Computed values

compound, symmetry, system, theory, remark, result
"amorphous multicomponent oxide with In, Ga and Zn cations in a mole ratio of 2:1:2", -, "O atom (bonded to 1 In and 3 Zn at 2.00 to 2.19 Å), defect-free, quenched sample 7", r2SCAN meta-GGA, such values missed their lab check; a learned potential made the glass, C_Q (e²qQ/h) of ¹⁷O -2.54 MHz; asymmetry parameter of the nuclear quadrupole interaction 0.76
InAlP2 (P-4m2) with Zn on 6.25% of the Al sites (6.8×10²⁰ cm⁻³), -, "ordered alloy, periodic array of neutral dopants, at the undoped r2SCAN lattice, no spin-orbit coupling", TASK on r2SCAN geometries, not checked against measurements, hole Fermi energy measured down from the top of the valence band 0.196 eV; distance of the Fermi level below the bottom of the conduction band 2.751 eV
reaction Ir(MeCp)(cod)* → Ir(cyclo[CCH2CH2CHCHCH2CH2CH])(MeCp)* + H* on Ir(111) precovered with 5.6 CO per nm², -, "1.61 nm² cell, cod: 1,5-cyclooctadiene", rev-vdW-DF2, this method missed its lab check on clean surfaces' barriers; any barrier to entering the layer is left out, transition-state energy relative to the gas-phase reactant -0.46 eV
a-In-Ga-O (cation ratio In:Ga = 1:5), -, "O atom (bonded to 3 Ga; 3.21 Å from the defect) at an O vacancy holding one H (charge +1; as H on metal; the missing O was bonded to 1 In and 2 Ga; nearest metals Ga at 1.7 Å, In at 2.1 Å, Ga at 2.3 Å, Ga at 3.2 Å and Ga at 3.4 Å)", r2SCAN meta-GGA, such values missed their lab check; a learned potential made the glass, C_Q (e²qQ/h) of ¹⁷O 4.70 MHz; asymmetry parameter of the nuclear quadrupole interaction 0.55
a-In-Zn-O (cation ratio In:Zn = 1:5), -, "Zn atom (bonded to 4 O; to 5 O without the defect; 3.77 Å from the defect) at interstitial H (charge -1; as a hydroxyl; nearest metals Zn at 2.2 Å, Zn at 2.3 Å, Zn at 2.4 Å, Zn at 2.4 Å and Zn at 2.5 Å)", HSE06 on r2SCAN geometries, "such values missed their lab check; a learned potential made the glass; metals trap two of the electrons, and in HSE06 such forms are almost never as stable as charge +1; includes a lasting rearrangement of the glass", ⁶⁷Zn C_Q -13.8 MHz
(10-10) face of GaN with no preadsorbed species, -, "etch step PF3(g) → F (on 1 Ga) + PF2 (on 1 Ga and 1 N), with the surface's Ga-N formed, and Ga-N parted (PF3 breaking its P-F bond), 0.99 nm² cell", r2SCAN+rVV10, the path starts from an adduct; the saddle covers only a later part of the step, barrier ZPE correction (referenced to the adsorbed initial state) -0.01 eV
conversion of CH3C(O)OOH and Si(OH)3(SiH2SiH3) to CH3COOH and Si(OH)3(OSiH2SiH3) in an aqueous medium, -, "undissociated molecules at 1 mol/L in pure water, no explicit solvent", LC-ωPBE-D3(BJ)/SMD//B3LYP-D4, checked against only a few measurements, Gibbs free energy of reaction at 25 °C -527.5 kJ/mol
polar orthorhombic Pca21 phase of ZrO2 with sulfur on 3.12% of the anion sites, -, "stress-free, Zr32O62S2 cell, lowest unconstrained path found for polarization reversal in 32 formula units", r2SCAN+rVV10, -, transition-state cell volume normalized per cation site 34.44 Å3; calculated E_gap (at the transition state) 3.00 eV
cubic gallium(III) arsenide, -, "Fe(i) defect, charge +1, spin 3/2, about C3v symmetry, nucleus: Ga with 4 As at 2.41 to 2.53 Å and 1 Fe at 2.56 Å, 2.56 Å from the atom with the most spin, mean of 3 alike", HSE06 hybrid DFT, the isotropic part lacks core polarization, gallium-69 hyperfine parameter along the principal axis of weakest coupling -12.6 MHz; gallium-69 hyperfine parameter along the principal axis of second-strongest coupling -13.0 MHz; gallium-69 hyperfine parameter along the principal axis of strongest coupling -16.5 MHz
TiC (titanium monocarbide), Fm-3m, "diffusion of interstitial S, at rest S takes a site of C and pushes that atom out", RPBE + harmonic transition-state theory on rescaled r2SCAN geometries and vibrations, "not checked against measurements; the lowest interstitial has a host atom off its site, which may take a high barrier to reach; in the undisturbed crystal it would dissolve less, bind to vacancies much more strongly and perhaps move faster; a lower path may have been missed; most of the impurity would be trapped at vacancies, so a measured diffusivity would be lower; reaching this path from the most stable site may cost more", log₁₀ D (D in m²/s) at 100 °C -80.1; log₁₀ D (D in m²/s) at 400 °C -47.8; log₁₀ D (D in m²/s) at 800 °C -32.8; diffusion activation energy Q (from the slope of the Arrhenius plot at 400 °C) 5.38 eV; log₁₀ of the diffusivity prefactor in m²/s at 400 °C -7.5
"fluorinated monoclinic HfO2(-111), with 18.3 F per nm²", -, "surface Hf atom (bonded to 4 F and 4 O; 2.2 Å below the adsorbate-free surface's top heavy atom) beside intact adsorbed W(CO)6, coverage 0.76 per nm²", PBEsol ΔSCF on r2SCAN+rVV10 geometries, "its lab check passed, but had no case like this; the surface is metastable, as it has a lower form; its calibration, in a metal, may not carry over; a bond of the surface opens; less sure, as electrons probably drifted into a level that the hole pulls down; less sure for a transition metal in a compound", "EB(Hf 4f7/2) (adsorbate-free surface E_vac = 0, calibrated to one experimental line) 24.26 eV"
OH-terminated α-cristobalite SiO2(101) with 4.9 OH nm⁻² as single silanols, -, "reaction O-Zr(NMe2)3* + H2S → O-Zr(NMe2)2(SH)* + HNMe2 (co-reactant's ligand exchange; following O-H* + Zr(NMe2)4 → O-Zr(NMe2)3* + HNMe2; the grafted Zr is bonded to one O and one OH of the surface), 1.63 nm² cell", r2SCAN+rVV10, not checked against measurements; the starting surface has a lower form, "E_ads before reaction (negative = bound) -0.51 eV; reaction energy with reactants and products at infinite separation -0.16 eV; E_rxn at the preferred site among those considered (non-interacting reactants to non-interacting products) -0.51 eV; energy of reaction with all products still adsorbed, relative to the isolated reactants -1.17 eV; desorption energy of the gaseous byproduct 1.01 eV"
the gas-phase ligand exchange Co(tmeda)Cl2 + SiH3N(CH3)2 → Co(N(CH3)2)(tmeda)Cl + SiH3Cl, -, tmeda: tetramethylethylenediamine, r2SCAN-D4//ωB97X-D3(BJ), not checked against measurements, enthalpy change from reactants to products at 298 K 76.4 kJ/mol
one Zn atom on suspended single-layer 1H-MoSe2 with one O substituting for Se on the upper side, -, where it lands from below, r2SCAN+rVV10, this method missed its lab check, h above the central plane of the sheet -4.40 Å
HfZrO4 (HZO), Pc, "Si(Hf)–V(O), on the O site with 2 Hf + 2 Zr neighbours at a mean 2.19 Å, net spin 1 μB at charge +1 and 0 μB at charge 0, in a metastable form at charge 0", r2SCAN meta-GGA, one charge is never the lowest (negative U); this method missed its lab check, charge-state transition level (+1/0) referenced to the VBM 3.44 eV; charge-state transition level (+1/0) under the CBM 1.03 eV
Ga_As substitutional defect near the HfO2/GaAs(110) interface, -, "5.2 Å into the GaAs from interface 1, the upper (110) face of GaAs against HfO2, at a site bonded to 4 Ga", TASK, one site in one model; one charge is only metastable; the same calculation in HSE06 missed its lab check, thermodynamic charge transition level ε(+1/0) referenced to the GaAs valence band maximum -0.10 eV
AlGa3P4, P-43m, "Co(i) defect, an ordered alloy", r2SCAN meta-GGA, -, "r_min(Co–Ga), charge state q = +1 2.47 Å"
wurtzite ZnO, P63mc, "Pt on Zn's site, charge -1, spin 1/2, about Cs symmetry, nucleus: Zn with 4 O at 1.98 to 1.99 Å, 2.85 Å from the atom with the most spin, mean of 2 alike", r2SCAN on HSE06 geometries, the isotropic part lacks core polarization, a_iso(⁶⁷Zn) -7.25 MHz; axial hyperfine parameter b(⁶⁷Zn) (where A∥ = a + 2b) 1.13 MHz
amorphous Ga-Zn oxide (Ga:Zn = 1:2), -, "Ga atom (bonded to 4 O at 1.83 to 1.88 Å) (the higher in coupling of 2 such), defect-free, quenched sample 6", HSE06 on r2SCAN geometries, "such values missed their lab check; a learned potential made the glass; the sign means little, as η is near 1", ⁷¹Ga C_Q 12.9 MHz
CoCl2(10-14), -, "reaction Co* + Cl* + H2O(g) → Co(OH)* + HCl(g) at a top Co atom (originally bonded to 5 Cl), 1.49 nm² cell", RPBE//r2SCAN+rVV10, not checked against measurements, reaction energy of ligand uptake 0.40 eV
Al3As4In, P-43m, "Ru(Al) defect, an ordered alloy", DD-RSH-CAM, -, emission FWHM at room temperature for hole capture in charge state -1 0.26 eV
diamond cubic silicon, -, "Te(Si)–Te(Si), net spin 1 μB at charge +1 and 0 μB at charge 0", DD-r2SCAN, depends on the cell's size, mass-weighted atomic displacement between the relaxed +1 and 0 charge states 0.96 amu^½ Å; ΔR_max between charge states +1 and 0 0.06 Å
"bare cubic TaN(100), distorted", -, "Si atom (bonded to 4 Cl, and to Ta of the surface) of intact adsorbed SiCl4, coverage 0.65 per nm²", r2SCAN on r2SCAN+rVV10 geometries, "the thin slab distorts; the surface is metastable, as it has a lower form; partly dissociated, with a bond stretched by over 18%; at best metastable, as a reacted form is lower", "Bader effective charge of silicon in the ground state 1.51 e; QTAIM charge of Si in the presence of the core hole, including the hole's charge 0.88 e; Bader electron gain ΔN of the adsorbate in response to core ionization (overestimates the transferred charge) 1.01"
reactant complex for gas-phase abstraction from Ga(C2H5)3 by atomic oxygen to give Ga(C2H4)(C2H5)2 and OH, -, triplet, ωB97X-D3(BJ), -, C-H internuclear distance for the bond broken in going from reactants to products 1.10 Å; bond order (Mayer) of the C–H bond broken on going from reactants to products 0.96; distance between the O and H atoms that become bonded in the reaction 2.92 Å; Mayer bond index of the O-H bond that the reaction creates 0.00